First-principles data

crystal, system, functional, remark, C_Q(⁶⁷Zn) [MHz], electric-field-gradient (EFG) asymmetry η
non-crystalline InGaZnO4 formed by cooling at 270 kelvin per picosecond, "Zn atom (bonded to 4 O at 1.91 to 2.08 Å), defect-free quenched configuration #5", r2SCAN, such values missed their lab check; a learned potential made the glass, -17.5, 0.84